First-principles data

MgZnSe2 [P-4m2], electrons / HSE06 + SOC / 300 K Seebeck coefficient when doped to 1e+18 carriers per cubic centimeter -269 μV/K / 300 K Seebeck coefficient when doped to 1e+19 carriers per cubic centimeter -104 μV/K / 300 K Seebeck coefficient when doped to 1e+20 carriers per cubic centimeter -27 μV/K
BaCaMg2Si2 [P-3m1] / r²SCAN / rms displacement of Ba along c at 298 K 0.102 Å / √⟨u_⊥c²⟩ of Ba at 298 K 0.117 Å / rms displacement of Ca along c at 298 K 0.112 Å / √⟨u_⊥c²⟩ of Ca at 298 K 0.119 Å / rms displacement of Mg along c at 298 K 0.173 Å / √⟨u_⊥c²⟩ of Mg at 298 K 0.100 Å